Computed values

EAM (force field) run on Au2Cu3Pd3 (Cmmm) finished: bulk modulus = 153 GPa
r²SCAN run on CuSrS2 (Cmcm), (001) facet, 4.5 Å thick finished: mean distance to the nearest neighbour = 2.358 Å, distance between the film's outermost nuclei = 2.934 Å, shortest distance between two atoms = 2.171 Å